Simulation summary

Task: estimate the RPBE//rev-vdW-DF2 result for CF2O* → CF2* + O* on W(110) (remark: not checked against measurements).
Answer: ΔE of reaction with adsorbates at infinite separation -1.12 eV

Q: What does ωB97M-V//r2SCAN+rVV10 give for the reaction Mo(MeCp)(CO)2(NO) → Mo(MeCp)(CO)(NO)* + CO (Mo(MeCp)(CO)2(NO) = dicarbonyl(methylcyclopentadienyl)(nitrosyl)molybdenum) on amorphous Al2O3 with 7.2 OH/nm² (lateral cell area: 1.11 nm²) (remark: not checked against measurements; one patch of a glass that a learned potential made; the slab has a lower form)?
A: The ΔE_rxn (separated reactants → adsorbed products) is -0.82 eV, the reaction energy including product desorption, relative to the separated reactants is -0.63 eV and the ΔE_des (gaseous product) is 0.20 eV.

Task: estimate the r2SCAN on r2SCAN+rVV10 geometries result for the reaction Si-O + H2O → Si-OH + H-O of one molecule with one Si-O bond in carbon-bridged OSG (SiCOH) with bridging CH2:O = 1:3 (model Si32C16O48H32) (one typical bond, r = 1.63 Å, θ(Si–O–Si) = 145°, nearest neighbors of attacked Si: 2 O and 2 C, of leaving O: 2 Si) (remark: the same calculation in r2SCAN+rVV10 missed its lab check on reaction energies; the glass is a bond-switching model).
Answer: energy of reaction from the separated gas molecule and glass, negative when energetically favored 1.01 eV

Q: What does RPBE//rev-vdW-DF2 give for the reaction AlH(CH3)2* + NiCl2* → AlH(CH3)2Cl* + NiCl* on the Al/Ni-terminated NiAl(110) surface (remark: this method puts whole depositions too far uphill)?
A: The ΔE of reaction with adsorbates at infinite separation is 0.38 eV.

Task: estimate the optB88-vdW//rev-vdW-DF2 result for SiH2OC(CH3)(CHC(CH3)(O))* → acac* + SiH2* on Ir(211) (acac: acetylacetonate) (remark: not checked against measurements; a pose with a barely broken bond is lower).
Answer: ΔE of reaction with adsorbates at infinite separation -0.05 eV

Q: What does RPBE//r2SCAN+rVV10 give for the reaction CH3* + H* → CH4(g) (recombinative desorption) at two neighbouring top atoms (In-CH3 and Ga-H) on H-passivated GaN(0001), except at the reaction site (H coverage of 3/4 monolayer, surface supercell of 1.05 nm²) (remark: not checked against measurements)?
A: The reaction energy with products at infinite separation is 0.49 eV, the ΔE_r to the adsorbed product state, prior to desorption is 0.73 eV and the desorption energy of the volatile product is -0.24 eV.

Q: What does r2SCAN+rVV10//rev-vdW-DF2 give for the surface reaction CCHCHCHCCC* + O* ⟶ CCCHCHCCC* + OH* on the Mo(110) slab (remark: not checked against measurements)?
A: The ΔE of reaction with adsorbates at infinite separation is 0.54 eV.

Q: What does rev-vdW-DF2 give for the surface reaction CHCHCHCHCCHC* + O* ⟶ CCHCHCHCCHC* + OH* on the Ni(111) slab (remark: not checked against measurements)?
A: The ΔE of reaction with adsorbates at infinite separation is 0.13 eV.

Q: What does RPBE//rev-vdW-DF2 give for Ti(NH2)Cl* → TiCl* + NH2* on N/Ti-terminated TiN(100) (remark: this method puts whole depositions too far uphill)?
A: The ΔE of reaction with adsorbates at infinite separation is 1.77 eV.

Task: estimate the RPBE//rev-vdW-DF2 result for Al(CH3)BrCl* → Al(CH3)Cl* + Br* on the Al-terminated Al3Ti(110) surface (remark: this method puts whole depositions too far uphill).
Answer: ΔE of reaction with adsorbates at infinite separation 0.06 eV

Task: estimate the PBE0-D3(BJ) on r2SCAN+rVV10 geometries result for the reaction Si-H + H2 → Si-H + H2 of one molecule with one Si-H bond in SiN:H (amorphous, H content 20 at.%, model Si44N62H26) (search over bonds of this kind, lowest result) (remark: the same calculation in r2SCAN+rVV10 missed its lab check on reaction energies; the glass is a bond-switching model; an exchange, so it measures only a rearrangement of the glass).
Answer: E(reacted glass) + E(gas-phase by-product) − E(pristine glass) − E(gas-phase reactant) 0.00 eV

Q: What does PBE0-D3(BJ) on r2SCAN+rVV10 geometries give for the reaction Si-O + H2 → Si-H + H-O of one molecule with one Si-O bond in organosilicate glass (SiCOH) with one methyl group to three Si (modelled as Si30C10O55H30) (at one 1.62 Å bond picked for a low transition state, with the attacked Si bonded to 4 O, and the leaving O to 2 Si at an angle of 122° to the bond) (remark: the same calculation in r2SCAN+rVV10 missed its lab check on reaction energies; the glass is a bond-switching model)?
A: The energy of reaction from the separated gas molecule and glass, negative when energetically favored is 0.79 eV.

Task: estimate the HSE06-D3(BJ)//r2SCAN+rVV10 with a ωB97M-V cluster correction result for the reaction F* + H* → HF(g) (recombinative desorption) at an atom of a step's edge and the lower terrace's nearest (Si-F and C-H) on otherwise H-passivated 4H-SiC(000-1) surface with bilayer-high steps (2.62 nm² slab cell) (remark: not checked against measurements; a state with two lone dangling bonds may have a lower, spin-polarized form).
Answer: ΔE_r to the adsorbed product state, prior to desorption 4.79 eV

Q: What does RPBE//rev-vdW-DF2 give for SiHBr* → SiH* + Br* on the Si-terminated NbSi2(10-12) surface (remark: not checked against measurements)?
A: The ΔE of reaction with adsorbates at infinite separation is -0.52 eV.

Q: What does RPBE//rev-vdW-DF2 give for the reaction CH3CH(CH3)NH2* → CH3CH(CH3)NH* + H* on Al-terminated θ-CuAl2(001) (remark: not checked against measurements)?
A: The ΔE of reaction with adsorbates at infinite separation is -0.20 eV.

Q: What does RPBE//r2SCAN+rVV10 give for the reaction O-Hf(C5H5)(NMe2)2* + O → O-Hf(C5H5)(NMe2)(NMeCH2)* + OH (hydrogen abstraction by a radical; following O-H* + HfCp(NMe2)3 → O-Hf(C5H5)(NMe2)2* + HNMe2; the grafted Hf is bonded to one O of the surface) on hydroxylated α-cristobalite SiO2(101) with 4.9 single silanols per nm² (1.63 nm² slab cell) (remark: not checked against measurements)?
A: The E_rxn (separated products vs. separated reactants) is -0.72 eV and the best-site reaction energy including product desorption, from separated reactants to separated products (best of the sites found) is -0.78 eV.